Simulation summary

Ca2In7Sn2 (C2/m) / r²SCAN / Sn 5p orbital occupancy per atom 2.9 / band center ε_5p − E<sub>F</sub> of occupied Sn states -2.33 eV
orthorhombic La<sub>3</sub>FeGe<sub>2</sub> (Pnma, No. 62) / r²SCAN / site-resolved magnetic moment (Fe) 2.69 Bohr magnetons
orthorhombic Cs<sub>4</sub>BrCl<sub>3</sub> (Cmmm, No. 65) / HSE06 / calculated band-gap energy 5.9 eV
orthorhombic HfZrB<sub>3</sub> (Cmcm, No. 63) / r²SCAN / unscreened Drude plasma energy 4.10 eV / unscreened plasma energy (minimum over polarisation directions) 3.60 eV / lowest plasmon excitation energy 21.08 eV / opaque-surface solar absorptance α<sub>sol</sub> 49 % / daylight transmission at 10 nm thickness 25 % / hyperbolic bandwidth 0.00 eV
orthorhombic Ca<sub>2</sub>ZnMoN<sub>4</sub> (Pmn2<sub>1</sub>, No. 31) / r²SCAN / Zn 3d orbital occupancy per atom 9.9 / Zn 3d-band center vs. VBM (occupied states) -5.51 eV / Mo 4d orbital occupancy per atom 3.8 / Mo 4d-band center vs. VBM (occupied states) -3.28 eV / N 2p orbital occupancy per atom 4.4 / N 2p-band center vs. VBM (occupied states) -1.88 eV
orthorhombic La<sub>4</sub>NiGe<sub>3</sub> (Pmm2, No. 25) / r²SCAN / La 5d orbital occupancy per atom 2.2 / band center ε_5d − E<sub>F</sub> of occupied La states -1.76 eV / La 4f orbital occupancy per atom 0.1 / band center ε_4f − E<sub>F</sub> of occupied La states -1.39 eV / Ni 3d orbital occupancy per atom 8.9 / band center ε_3d − E<sub>F</sub> of occupied Ni states -1.66 eV
orthorhombic BeHCl (Cmc2<sub>1</sub>, No. 36) / r2SCAN+rVV10 / mean atomic volume 14 Å3/atom
tetragonal As<sub>2</sub>O<sub>5</sub> / r2SCAN shifted to the HSE06 gap / n<sub>o</sub>(589 nm) 1.84 / real part of the refractive index for E ∥ c at 589 nm 1.82
rhombohedral NaSc2UO6 (R3, rhombohedral) / r2SCAN+U / magnetic polarization J 0.090 T
trigonal La<sub>2</sub>Pd<sub>6</sub>B (P-3m1, No. 164) / r²SCAN / real part of the dielectric function at 633 nm 12 / absorptive part ε<sub>2</sub> of the complex permittivity for 633 nm light 15
orthorhombic Ba<sub>2</sub>BiSbS<sub>5</sub> (Cmc2<sub>1</sub>, No. 36) / r2SCAN+rVV10 / ρ<sub>calc</sub> 5.07 g/cm3
hexagonal BaNi<sub>9</sub>As<sub>5</sub> (P6<sub>3</sub>/mmc, No. 194) / r²SCAN / real part of the dielectric function at 633 nm -2.4 / absorptive part ε<sub>2</sub> of the complex permittivity for 633 nm light 19
tetragonal VCoRhGe (I-4m2, No. 119) / r²SCAN / absorption cross section per particle volume (C<sub>abs</sub>/V) for a small sphere immersed in water, 400 to 700 nm 8.4 μm²/μm³ / absorption cross section per particle volume (C<sub>abs</sub>/V) for a small sphere immersed in water, 700 to 1350 nm 3.7 μm²/μm³
triclinic C11H11CdNO5 (#2) / r2SCAN+rVV10 shifted to the HSE06 gap / refractive index at 589 nm in a direction 47° from the a axis 1.61 / refractive index n at 11° from [010] (λ = 589 nm) 1.74 / refractive index at 589 nm in a direction 43° from the a axis 1.84
K2Y4Cu4Se9 (C2/m) / r²SCAN / convex hull distance ΔE<sub>hull</sub> 6 meV atom⁻¹ / atomization energy per atom 4.48 eV/atom / ρ<sub>calc</sub> 5.11 g/cm3
CsLi2(NH2)3 (Cmcm) / r2SCAN+rVV10 / average Bader volume per Cs atom 34.8 Å^3 / average Bader volume per Li atom 3.2 Å^3 / average Bader volume per N atom 19.5 Å^3 / average Bader volume per H atom 4.6 Å^3